When AcPdTeO6 (P-31c) is calculated with r2SCAN meta-GGA, the electron mass (in the ab plane) is 3.2 m_e and the electron mass (along c) is 7.1 m_e.
When terbium oxytelluride (Tb2O2Te) (I4/mmm) is calculated with r2SCAN meta-GGA, the electron mass (in the ab plane) is 1.3 m_e.
When Zn3AsI3 (Pm) is calculated with r²SCAN+rVV10, the electron mass (along b) is 0.16 m_e, the electron mass (at 3° from the normal to the ab plane) is 0.17 m_e and the electron mass (at 3° from a) is 0.23 m_e.
When K2NiP2O6 (R-3m) is calculated with r²SCAN+U, the electron mass (in the ab plane) is 46 m_e and the electron mass (along c) is 22 m_e.
When CeYPdSe3 (Cmcm) is calculated with r2SCAN meta-GGA, the electron mass (along a) is 0.89 m_e, the electron mass (along c) is 5.4 m_e and the electron mass (along b) is 26 m_e.
When C10H8Br2CdN2 (Pban) is calculated with r²SCAN+rVV10, the electron mass (along c) is 2.1 m_e, the electron mass (along a) is 32 m_e and the electron mass (along b) is 34 m_e.
When KTl3Cr2O8 (P-3m1) is calculated with r2SCAN meta-GGA, the electron mass (in the ab plane) is 1.4 m_e and the electron mass (along c) is 3.0 m_e.
We ran r²SCAN+rVV10 on CsFeScTe3 (P21/m) and found that its electron mass (along b) is 2.0 m_e and its electron mass (at 7° from [101]) is 14 m_e.
We ran r2SCAN meta-GGA on Li2Sc2USe6 (C2/m) and found that its electron mass (along a) is 3.1 m_e and its electron mass (along b) is 3.2 m_e.
We ran r2SCAN meta-GGA on GdTa4O12 (Pm) and found that its electron mass (at 8° from the normal to the ab plane) is 3.0 m_e, its electron mass (at 8° from a) is 8.5 m_e and its electron mass (along b) is 11 m_e.
When SmCuW2O8 (P-1) is calculated with r2SCAN meta-GGA, the electron mass (at 3° from [1−10]) is 2.5 m_e, the electron mass (at 7° from the normal to the ab plane) is 4.7 m_e and the electron mass (at 7° from [110]) is 18 m_e.
When antimony trifluoride (SbF3) (P4/nmm) is calculated with r²SCAN+rVV10, the electron mass (in the ab plane) is 0.88 m_e and the electron mass (along c) is 8.8 m_e.
We ran r²SCAN+U+rVV10 on Rb2NaTiBr6 (C2/m) and found that its electron mass (at 12° from c) is 2.1 m_e, its electron mass (at 12° from the normal to the bc plane) is 6.9 m_e and its electron mass (along b) is 12 m_e.
We ran r²SCAN+rVV10 on Cs2MoO2S2 (C2/c) and found that its electron mass (along c) is 0.98 m_e and its electron mass (along b) is 1.4 m_e.
We ran r²SCAN+rVV10 on KTlSiS3 (C2/m) and found that its electron mass (along b) is 0.79 m_e, its electron mass (at 6° from [10−1]) is 0.85 m_e and its electron mass (at 15° from [101]) is 2.7 m_e.
When SrLaMnRuO6 (Pc) is calculated with r²SCAN+U, the electron mass (at 27° from [101]) is 2.0 m_e, the electron mass (along b) is 2.4 m_e and the electron mass (at 8° from [10−1]) is 5.5 m_e.